Simulation summary

1. ordered Ba0.5Sr0.5ZnSn (space group P-3m1): optB88-vdW (remark: doubtful: it includes the strain energy of another functional's geometry) formation enthalpy -0.56 eV atom⁻¹